Relaxed structures from a DFT study of these cases:
- S on Si's site with added H near the interface of Si3N4 on Si(001)
- S on Si's site near the interface of Si3N4 on Si(001)

They can include metastable forms and reference structures, such as a clean host or a free molecule. Learned potentials proposed many of the starting structures, and made any amorphous part.

A periodic cell (H19N72SSi162, charge +1), relaxed in r2SCAN:
254
Lattice="11.5491 0 0 0 11.5491 0 0.5542 0.4135 28.1478" pbc="T T T"
N 6.864 3.521 0.016
Si 6.568 8.945 0.05
N 11.402 5.024 0.09
N 6.558 10.633 0.115
H 0.112 5.985 0.276
N 4.047 3.922 0.458
N 4.164 0.22 0.568
Si 9.718 0.451 0.795
Si 9.925 4.551 0.979
Si 9.723 8.458 0.972
Si 2.49 3.449 1.143
Si 5.65 3.786 1.209
Si 2.557 11.508 1.233
Si 2.832 7.707 1.314
Si 5.653 11.407 1.409
Si 5.225 7.818 1.545
Si 9.978 2.359 2.211
Si 2.141 5.648 2.334
Si 9.78 6.381 2.375
Si 5.901 5.792 2.506
Si 9.643 10.195 2.48
Si 6.009 1.905 2.573
Si 2.181 9.616 2.562
Si 2.283 1.792 2.697
Si 5.734 9.665 2.925
Si 8.055 2.141 3.722
Si 0.202 6.036 3.687
Si 0.119 9.858 3.748
Si 0.219 2.133 3.772
Si 7.89 6.029 3.77
Si 3.981 5.751 3.88
Si 4.162 1.911 4.047
Si 7.844 9.826 3.952
Si 3.854 9.71 4.21
Si 0.206 4.089 5.095
Si 7.954 4.057 5.114
Si 0.191 7.901 5.126
Si 0.2 0.201 5.16
Si 7.924 0.247 5.223
Si 7.88 7.861 5.242
Si 4.067 3.906 5.293
Si 3.97 7.676 5.311
Si 4.027 0.098 5.479
Si 6.042 4.007 6.55
Si 9.861 4.033 6.506
Si 9.846 7.822 6.548
Si 9.865 0.149 6.57
Si 2.083 4.008 6.551
Si 2.039 7.819 6.602
Si 5.954 7.81 6.59
Si 2.034 0.175 6.67
Si 6.034 0.158 6.669
Si 9.87 2.112 7.886
Si 9.856 5.909 7.941
Si 9.87 9.745 7.92
Si 2.064 2.124 7.966
Si 6.007 2.117 7.96
Si 2.077 5.905 7.95
Si 5.997 5.903 7.95
Si 2.09 9.742 7.956
Si 6.002 9.729 7.956
Si 4.031 2.123 9.269
Si 7.965 2.096 9.258
Si 11.728 2.128 9.35
Si 4.032 5.932 9.27
Si 7.921 5.911 9.299
Si 4.039 9.729 9.278
Si 7.947 9.722 9.276
Si 0.208 5.892 9.358
Si 0.211 9.702 9.36
Si 4.032 11.693 10.552
Si 7.936 11.697 10.564
Si 11.731 11.698 10.617
Si 4.024 4.038 10.651
Si 7.959 3.984 10.657
Si 4.034 7.813 10.691
Si 7.947 7.824 10.67
Si 0.234 4.02 10.78
Si 0.236 7.771 10.775
Si 5.981 4.021 11.928
Si 2.132 11.675 11.93
Si 5.972 11.685 11.856
Si 6.001 7.843 11.979
Si 9.816 11.65 11.964
Si 9.834 4.054 12.086
Si 9.826 7.761 12.092
Si 2.205 4.074 12.158
Si 2.178 7.754 12.182
Si 5.94 2.051 13.182
Si 2.16 2.026 13.305
Si 9.825 2.046 13.257
Si 6.145 5.901 13.266
Si 9.802 9.734 13.342
Si 2.07 9.806 13.336
Si 5.989 9.823 13.256
Si 9.817 5.906 13.582
Si 2.162 5.884 13.758
H 4.962 5.775 14.331
Si 7.843 2.016 14.529
Si 11.756 2.014 14.621
Si 4.046 9.996 14.551
S 4.046 2.095 14.657
Si 7.863 9.722 14.663
Si 11.697 9.761 14.718
Si 7.834 5.851 14.876
Si 11.732 5.926 15.012
Si 3.71 5.95 15.629
Si 7.843 11.709 15.904
Si 4.058 8.253 16.033
Si 11.598 11.709 16.025
Si 3.969 0.291 16.081
Si 7.786 3.764 16.056
Si 11.695 3.799 16.109
Si 7.73 7.859 16.133
Si 11.811 7.976 16.265
H 9.553 9.796 17.148
Si 9.646 0.686 17.295
Si 9.738 3.158 17.276
Si 9.698 8.307 17.306
Si 1.915 0.274 17.416
Si 2.306 8.745 17.415
Si 6.029 11.749 17.359
Si 3.862 4.329 17.471
Si 5.875 8.568 17.456
Si 6.123 3.248 17.678
Si 1.717 3.299 17.8
N 6.029 10.182 18.154
N 2.086 10.304 18.295
N 1.536 1.636 18.521
N 6.275 1.567 18.453
N 2.729 7.492 18.58
N 5.616 7.431 18.756
N 9.758 4.001 18.874
H 11.534 7.211 18.911
H 6.741 10.161 18.896
N 6.646 4.358 18.964
N 1.236 4.556 18.968
H 6.399 6.818 18.959
N 3.963 5.075 19.272
Si 4.137 6.9 19.399
N 11.096 9.903 19.44
Si 9.883 11.161 19.417
Si 1.3 7.373 19.554
Si 9.788 8.716 19.614
Si 8.205 4.076 19.696
Si 11.256 4.251 19.784
Si 1.202 10.181 19.82
Si 0.716 1.364 20.095
N 8.708 10.074 20.123
Si 6.406 1.677 20.217
Si 5.365 4.281 20.179
N 10.607 0.866 20.271
Si 2.36 4.911 20.277
H 9.984 1.635 20.494
N 7.799 2.626 20.63
N 1.587 8.76 20.574
N 5.079 2.697 20.682
N 0.462 2.933 20.672
N 1.692 6.361 20.826
H 3.999 10.312 20.852
N 1.54 11.548 20.852
N 9.272 7.761 20.988
H 6.134 8.71 20.988
N 8.365 5.053 21.112
N 4.103 7.136 21.155
N 10.917 5.074 21.289
N 5.975 0.556 21.495
Si 2.541 7.746 21.537
N 5.73 5.129 21.612
H 6.491 5.795 21.558
Si 8.333 9.216 21.612
Si 9.57 6.16 21.701
N 6.604 9.212 21.74
N 3.079 4.383 21.765
N 3.971 10.398 21.871
Si 8.285 3.586 22.015
Si 11.226 3.497 22.068
Si 4.873 1.785 22.154
Si 4.252 5.708 22.214
Si 2.636 11.472 22.245
Si 5.685 10.567 22.297
N 3.16 1.578 22.353
N 9.768 2.773 22.391
H 11.591 8.778 22.509
Si 2.495 3.106 22.822
H 11.026 11.561 22.801
N 11.306 7.971 23.053
N 2.417 8.075 23.125
N 0.817 3.05 23.219
N 8.96 9.536 23.233
N 9.283 6.42 23.429
N 7.977 3.806 23.721
N 5.439 2.026 23.803
Si 9.818 8.084 23.84
N 2.1 10.832 23.817
N 10.893 11.518 23.811
N 8.218 0.937 23.853
Si 9.094 2.408 23.918
N 4.215 5.944 23.908
Si 1.102 7.428 23.942
N 6.047 10.817 23.998
N 1.359 5.783 24.083
H 4.443 7.919 24.237
Si 9.229 11.077 24.18
N 3.092 3.533 24.346
Si 2.673 9.243 24.335
Si 6.586 0.874 24.442
H 0.598 5.269 24.521
Si 8.387 5.326 24.491
Si 2.822 5.198 24.749
N 4.308 8.818 24.69
Si 11.982 2.738 24.845
Si 0.797 11.535 24.78
N 7.038 6.301 24.883
Si 5.493 5.639 25.018
N 10.275 2.509 25.074
Si 4.466 2.791 25.059
N 1.409 8.426 25.335
Si 5.564 9.763 25.292
N 1.297 1.482 25.529
N 10.1 8.394 25.558
N 5.237 4.135 25.779
N 11.949 4.081 25.9
N 8.809 10.832 25.853
N 9.118 4.886 26.012
N 6.578 1.006 26.182
N 11.888 10.708 26.15
N 3.926 1.728 26.304
Si 10.308 3.723 26.254
N 6.985 8.836 26.279
Si 11.666 9.031 26.271
Si 6.766 7.074 26.446
Si 8.821 9.221 26.358
N 2.815 5.327 26.483
N 4.745 10.578 26.515
N 5.188 6.514 26.565
Si 2.309 1.71 26.94
Si 5.039 0.632 26.997
H 4.05 10.031 27.006
Si 8.005 11.934 27.029
Si 4.445 5.053 27.07
Si 1.417 4.567 27.163
H 10.263 3.252 27.634
Si 8.586 5.08 27.684
N 7.789 6.578 27.687
Si 12.004 11.069 27.83
N 9.041 1.323 27.895
N 2.061 3.173 27.936
H 3.009 8.302 28.03
N 11.612 9.238 28.032
N 2.045 11.874 27.99
H 7.764 2.969 28.111
H 8.38 7.308 28.075
N 8.848 8.995 28.065

A periodic cell (H19N72SSi162, charge -1), relaxed in r2SCAN:
254
Lattice="11.5491 0 0 0 11.5491 0 0.5542 0.4135 28.1478" pbc="T T T"
N 6.867 3.526 0.02
Si 6.571 8.95 0.044
N 11.403 5.028 0.089
N 6.565 10.637 0.12
H 0.117 5.986 0.286
N 4.047 3.925 0.459
N 4.166 0.225 0.57
Si 9.72 0.457 0.798
Si 9.927 4.553 0.979
Si 9.727 8.466 0.968
Si 2.489 3.455 1.142
Si 5.648 3.789 1.208
Si 2.558 11.515 1.234
Si 2.825 7.718 1.311
Si 5.653 11.411 1.411
Si 5.219 7.825 1.537
Si 9.974 2.363 2.218
Si 2.137 5.653 2.324
Si 9.776 6.385 2.368
Si 5.891 5.797 2.496
Si 9.638 10.201 2.477
Si 6.001 1.91 2.575
Si 2.175 9.628 2.562
Si 2.276 1.799 2.7
Si 5.721 9.67 2.922
Si 8.043 2.15 3.722
Si 0.2 6.036 3.675
Si 0.21 2.136 3.783
Si 7.877 6.034 3.755
Si 0.111 9.873 3.751
Si 3.973 5.755 3.874
Si 7.83 9.835 3.942
Si 4.153 1.917 4.053
Si 3.845 9.718 4.214
Si 0.196 4.098 5.098
Si 7.938 4.068 5.11
Si 0.188 7.902 5.103
Si 0.177 0.208 5.183
Si 7.902 0.254 5.218
Si 7.855 7.865 5.219
Si 4.054 3.915 5.296
Si 3.953 7.679 5.305
Si 4.012 0.105 5.488
Si 9.842 4.047 6.501
Si 9.831 7.816 6.491
Si 9.822 0.157 6.585
Si 2.07 4.014 6.559
Si 6.029 4.016 6.554
Si 2.021 7.821 6.595
Si 5.935 7.812 6.582
Si 2.019 0.183 6.684
Si 6.021 0.165 6.677
Si 9.836 2.138 7.895
Si 9.832 5.94 7.914
Si 9.836 9.707 7.879
Si 2.047 2.135 7.982
Si 5.988 2.127 7.969
Si 2.05 5.916 7.955
Si 5.969 5.914 7.955
Si 2.066 9.736 7.954
Si 5.979 9.725 7.955
Si 4.021 2.131 9.287
Si 7.935 2.129 9.287
Si 11.695 2.136 9.348
Si 4.002 5.933 9.281
Si 7.906 5.936 9.286
Si 11.711 5.906 9.343
Si 4.016 9.743 9.28
Si 7.934 9.66 9.259
Si 11.706 9.71 9.319
Si 8.001 11.648 10.474
Si 4.018 11.695 10.564
Si 11.725 11.684 10.586
Si 3.985 4.047 10.674
Si 7.916 4.06 10.682
Si 4.009 7.825 10.692
Si 7.877 7.794 10.734
Si 11.732 7.801 10.739
Si 11.746 4.039 10.762
Si 6.067 11.643 11.714
Si 2.081 0.223 11.918
Si 9.82 11.664 11.949
Si 5.938 4.083 11.974
Si 2.127 3.983 12.14
Si 9.806 4.04 12.091
Si 2.12 7.819 12.127
Si 5.908 7.803 12.102
Si 9.802 7.769 12.105
Si 5.946 2.001 12.997
Si 5.989 9.875 13.242
H 4.471 1.778 13.281
Si 9.746 2.038 13.291
Si 9.801 9.753 13.342
Si 2.077 9.878 13.297
Si 2.241 2.014 13.405
Si 2.142 5.898 13.589
Si 5.874 5.875 13.563
Si 9.805 5.898 13.585
Si 7.742 2.002 14.497
Si 11.74 2.015 14.515
Si 4.05 10.177 14.537
Si 7.863 9.744 14.665
Si 11.718 9.791 14.702
Si 7.811 5.836 14.913
Si 11.768 5.909 14.983
Si 4.007 5.978 15.137
S 4.502 2.321 15.593
Si 7.806 11.722 15.92
Si 4.134 8.339 15.954
Si 11.616 11.755 15.99
Si 7.819 3.734 16.063
Si 11.718 3.758 16.07
Si 7.769 7.867 16.132
Si 11.84 7.98 16.227
Si 4.019 0.336 16.263
Si 4.001 3.95 16.977
H 9.606 9.792 17.137
Si 9.658 0.689 17.267
Si 9.78 3.159 17.264
Si 9.74 8.302 17.297
Si 1.936 0.268 17.401
Si 2.35 8.705 17.386
Si 5.925 8.547 17.474
Si 6.04 11.687 17.457
Si 6.164 3.247 17.68
Si 1.766 3.332 17.769
N 6.128 10.117 18.249
N 2.088 10.271 18.256
N 6.309 1.561 18.492
N 1.583 1.655 18.503
N 2.772 7.461 18.548
H 6.344 6.606 18.725
N 5.658 7.359 18.721
N 9.802 4.006 18.874
H 11.583 7.209 18.909
H 6.891 10.063 18.936
N 6.687 4.361 18.991
N 1.308 4.558 18.968
N 4.015 5.122 19.447
Si 4.181 6.86 19.406
N 11.122 9.902 19.448
Si 9.912 11.165 19.39
Si 1.356 7.359 19.542
Si 9.82 8.716 19.609
Si 8.244 4.078 19.698
Si 11.315 4.26 19.771
Si 1.234 10.169 19.791
Si 0.755 1.375 20.063
N 8.74 10.076 20.12
N 10.644 0.871 20.245
Si 6.438 1.702 20.235
Si 5.391 4.323 20.199
Si 2.459 4.921 20.276
H 10.021 1.654 20.41
N 7.847 2.625 20.646
N 1.637 8.76 20.554
N 5.124 2.727 20.719
N 0.491 2.933 20.668
N 1.746 6.365 20.827
N 1.579 11.55 20.821
H 4.011 10.27 20.869
N 9.304 7.768 20.995
H 6.139 8.685 21.031
N 8.406 5.057 21.119
N 4.162 7.199 21.185
N 10.96 5.081 21.285
N 6 0.573 21.518
Si 2.586 7.754 21.53
H 6.52 5.821 21.613
Si 8.355 9.222 21.6
N 5.783 5.129 21.679
Si 9.605 6.161 21.697
N 6.628 9.225 21.745
N 3.088 4.397 21.819
N 3.993 10.409 21.881
Si 8.311 3.597 22.017
Si 11.255 3.5 22.057
Si 4.895 1.807 22.161
Si 4.286 5.729 22.216
Si 2.656 11.486 22.227
Si 5.707 10.582 22.293
N 3.179 1.588 22.365
N 9.797 2.79 22.407
H 11.601 8.766 22.475
Si 2.513 3.12 22.836
H 11.032 11.576 22.799
N 11.317 7.982 23.053
N 2.422 8.091 23.12
N 0.831 3.05 23.223
N 8.973 9.545 23.234
N 9.302 6.425 23.433
N 7.997 3.81 23.73
N 5.449 2.039 23.821
Si 9.828 8.092 23.833
N 2.109 10.848 23.809
N 10.901 11.529 23.81
N 8.231 0.948 23.863
Si 9.114 2.418 23.921
N 4.223 5.961 23.923
Si 1.115 7.44 23.934
N 6.06 10.827 24.005
N 1.364 5.798 24.096
H 4.443 7.926 24.243
Si 9.237 11.084 24.178
Si 2.68 9.258 24.321
Si 6.596 0.886 24.445
N 3.093 3.538 24.376
H 0.601 5.284 24.528
Si 8.402 5.331 24.488
Si 2.832 5.211 24.749
N 4.312 8.827 24.694
Si 11.993 2.746 24.843
Si 0.808 11.544 24.773
N 7.051 6.303 24.892
Si 5.502 5.646 25.02
N 10.288 2.507 25.088
Si 4.475 2.801 25.07
N 1.418 8.44 25.331
Si 5.57 9.773 25.287
N 1.305 1.488 25.532
N 10.11 8.401 25.557
N 5.247 4.144 25.791
N 11.957 4.088 25.902
N 8.819 10.838 25.855
N 9.129 4.889 26.018
N 11.894 10.719 26.146
N 6.587 1.012 26.189
N 3.935 1.734 26.313
Si 10.319 3.726 26.258
N 6.994 8.841 26.28
Si 11.674 9.041 26.263
Si 6.777 7.078 26.448
Si 8.829 9.226 26.354
N 2.822 5.342 26.491
N 4.758 10.582 26.521
N 5.2 6.523 26.575
Si 2.316 1.716 26.938
Si 5.047 0.637 26.999
H 4.053 10.038 27
Si 8.011 11.939 27.03
Si 4.451 5.064 27.073
Si 1.425 4.576 27.162
H 10.281 3.258 27.641
Si 8.591 5.082 27.685
N 7.8 6.583 27.691
Si 12.007 11.079 27.825
N 9.044 1.33 27.897
N 2.064 3.179 27.934
H 3.003 8.317 28.027
N 11.615 9.248 28.028
N 2.049 11.881 27.989
H 7.766 2.973 28.113
H 8.393 7.311 28.079
N 8.853 9 28.063

A periodic cell (H19N72SSi162, charge +1), relaxed in r2SCAN:
254
Lattice="11.5491 0 0 0 11.5491 0 0.5542 0.4135 28.1478" pbc="T T T"
N 6.859 3.527 0.029
N 11.405 5.028 0.086
Si 6.57 8.949 0.052
N 6.562 10.638 0.126
H 0.107 5.992 0.272
N 4.037 3.935 0.461
N 4.157 0.219 0.57
Si 9.717 0.458 0.802
Si 9.93 4.549 0.981
Si 9.727 8.465 0.975
Si 2.479 3.463 1.146
Si 5.638 3.795 1.215
Si 2.55 11.519 1.24
Si 2.804 7.724 1.327
Si 5.644 11.412 1.414
Si 5.202 7.83 1.541
Si 9.964 2.364 2.227
Si 2.117 5.662 2.346
Si 9.766 6.383 2.376
Si 5.873 5.803 2.504
Si 9.626 10.202 2.487
Si 5.984 1.914 2.58
Si 2.152 9.635 2.579
Si 2.26 1.805 2.707
Si 5.705 9.673 2.928
Si 8.025 2.155 3.729
Si 0.173 6.046 3.708
Si 0.192 2.138 3.799
Si 7.859 6.039 3.761
Si 0.087 9.874 3.779
Si 3.957 5.763 3.887
Si 7.812 9.842 3.95
Si 4.137 1.923 4.06
Si 3.829 9.726 4.222
Si 0.163 4.1 5.12
Si 7.908 4.074 5.116
Si 0.145 0.213 5.208
Si 7.873 0.261 5.229
Si 0.143 7.912 5.155
Si 7.823 7.872 5.227
Si 4.03 3.92 5.304
Si 3.932 7.689 5.317
Si 3.987 0.113 5.497
Si 9.8 4.052 6.52
Si 9.761 7.835 6.547
Si 9.781 0.168 6.612
Si 2.046 4.021 6.567
Si 6 4.023 6.565
Si 2.007 7.83 6.615
Si 5.911 7.823 6.6
Si 1.996 0.189 6.696
Si 5.993 0.174 6.692
Si 9.771 2.149 7.923
Si 9.766 5.935 7.949
Si 9.748 9.737 7.941
Si 2.013 2.144 7.99
Si 5.949 2.139 7.985
Si 2.037 5.918 7.968
Si 5.943 5.919 7.967
Si 2.044 9.748 7.975
Si 5.946 9.738 7.976
Si 3.981 2.144 9.302
Si 7.869 2.147 9.337
Si 11.651 2.147 9.34
Si 3.991 5.938 9.302
Si 7.842 5.922 9.347
Si 11.678 5.931 9.323
Si 11.663 9.69 9.308
Si 3.999 9.751 9.31
Si 7.839 9.725 9.364
Si 11.613 11.67 10.533
Si 3.969 0.168 10.588
Si 7.834 0.185 10.624
Si 3.965 4.052 10.703
Si 11.67 4.072 10.725
Si 3.996 7.827 10.715
Si 7.812 4.041 10.774
Si 7.841 7.799 10.766
Si 11.71 7.797 10.755
Si 1.981 11.667 11.827
Si 5.883 0.193 11.954
Si 9.76 11.658 11.956
Si 2.06 4.099 12.081
Si 5.83 4.054 12.144
Si 9.768 4.071 12.094
Si 2.11 7.809 12.146
Si 5.885 7.794 12.135
Si 9.781 7.771 12.113
Si 1.935 2.028 13.124
Si 9.822 2.053 13.246
Si 5.976 9.842 13.291
Si 9.787 9.752 13.348
Si 2.048 9.861 13.312
Si 5.95 2.065 13.402
Si 5.848 5.902 13.648
Si 9.794 5.911 13.601
Si 2.14 5.915 13.656
H 3.137 1.879 13.956
Si 4.033 10.118 14.538
Si 7.935 2.015 14.551
Si 11.705 2.014 14.582
Si 7.87 9.737 14.685
Si 11.698 9.784 14.71
Si 7.82 5.843 14.94
Si 11.75 5.929 15.004
Si 4.009 6.019 15.246
S 4.788 2.23 15.328
Si 7.886 11.712 15.936
Si 4.132 8.341 15.983
Si 11.648 11.731 16.015
Si 7.886 3.749 16.09
Si 11.745 3.785 16.084
Si 4.116 0.313 16.171
Si 7.79 7.867 16.151
Si 11.834 7.993 16.247
H 9.608 9.804 17.152
Si 9.708 0.682 17.305
Si 9.819 3.154 17.294
Si 9.747 8.317 17.323
Si 1.997 0.292 17.386
Si 4.008 4.292 17.422
Si 2.353 8.721 17.381
Si 6.101 11.674 17.438
Si 5.947 8.555 17.469
Si 6.199 3.212 17.657
Si 1.783 3.324 17.772
N 6.165 10.119 18.243
N 2.134 10.293 18.241
N 6.335 1.548 18.47
N 1.617 1.66 18.497
N 2.772 7.443 18.518
N 5.657 7.359 18.701
H 6.401 6.676 18.818
N 9.82 3.999 18.886
N 1.291 4.562 18.943
H 11.583 7.204 18.888
H 6.918 10.065 18.941
N 6.711 4.341 18.965
N 4.017 5.058 19.254
Si 4.179 6.869 19.371
N 11.155 9.902 19.442
Si 9.948 11.166 19.422
Si 1.355 7.356 19.52
Si 9.843 8.721 19.63
Si 8.261 4.069 19.702
Si 11.315 4.26 19.781
Si 1.268 10.177 19.781
Si 0.791 1.378 20.072
N 8.774 10.084 20.142
Si 6.458 1.677 20.226
Si 5.426 4.276 20.168
N 10.684 0.877 20.26
Si 2.416 4.9 20.261
H 10.057 1.651 20.458
N 1.668 8.751 20.519
N 7.855 2.618 20.638
N 5.131 2.698 20.687
N 0.531 2.945 20.667
N 1.742 6.353 20.801
N 1.614 11.547 20.81
H 4.044 10.301 20.852
N 9.315 7.762 20.995
H 6.173 8.702 20.995
N 8.415 5.05 21.116
N 4.147 7.133 21.131
N 10.968 5.076 21.29
N 6.019 0.557 21.504
H 6.531 5.806 21.543
Si 2.586 7.741 21.515
N 5.778 5.131 21.603
Si 8.376 9.217 21.619
Si 9.615 6.159 21.707
N 6.647 9.214 21.738
N 3.123 4.381 21.757
N 4.014 10.396 21.87
Si 8.33 3.586 22.017
Si 11.271 3.495 22.062
Si 4.915 1.788 22.155
Si 4.297 5.705 22.2
Si 2.679 11.473 22.231
N 3.199 1.579 22.345
Si 5.726 10.568 22.297
N 9.814 2.775 22.396
H 11.607 8.802 22.53
Si 2.533 3.106 22.815
H 11.042 11.573 22.803
N 11.328 7.975 23.048
N 2.439 8.083 23.102
N 0.855 3.045 23.215
N 8.988 9.535 23.245
N 9.319 6.415 23.438
N 8.012 3.803 23.721
N 5.466 2.029 23.809
Si 9.843 8.082 23.848
N 2.125 10.839 23.802
N 10.916 11.52 23.813
N 8.246 0.939 23.86
Si 9.129 2.406 23.919
N 4.247 5.946 23.896
Si 1.13 7.431 23.926
N 6.076 10.817 24.002
N 1.388 5.787 24.064
H 4.466 7.921 24.23
Si 9.253 11.078 24.19
N 3.122 3.537 24.341
Si 2.696 9.248 24.318
Si 6.611 0.876 24.447
H 0.627 5.274 24.504
Si 8.413 5.322 24.495
Si 2.849 5.202 24.737
N 4.329 8.82 24.681
Si 12.009 2.745 24.84
Si 0.825 11.54 24.775
N 7.064 6.299 24.887
Si 5.516 5.641 25.017
N 10.304 2.507 25.08
Si 4.49 2.793 25.062
N 1.43 8.432 25.32
Si 5.581 9.765 25.291
N 1.321 1.488 25.526
N 10.121 8.397 25.565
N 5.254 4.14 25.784
N 11.968 4.096 25.886
N 8.829 10.835 25.863
N 9.13 4.874 26.024
N 11.917 10.712 26.146
N 6.59 1.004 26.187
N 3.941 1.735 26.308
Si 10.333 3.722 26.258
N 6.999 8.838 26.282
Si 11.688 9.035 26.268
Si 6.784 7.076 26.447
Si 8.837 9.223 26.364
N 2.829 5.336 26.473
N 4.756 10.578 26.512
N 5.205 6.519 26.561
Si 2.322 1.719 26.941
Si 5.046 0.631 26.998
H 4.056 10.031 26.997
Si 8.014 11.938 27.038
Si 4.454 5.061 27.067
Si 1.428 4.581 27.154
H 10.317 3.254 27.641
Si 8.589 5.075 27.691
N 7.803 6.579 27.692
Si 12.009 11.079 27.827
N 9.044 1.336 27.9
N 2.065 3.185 27.931
H 2.979 8.317 28.042
N 11.615 9.249 28.031
N 2.046 11.888 27.993
H 7.754 2.973 28.125
H 8.394 7.307 28.083
N 8.852 8.998 28.071
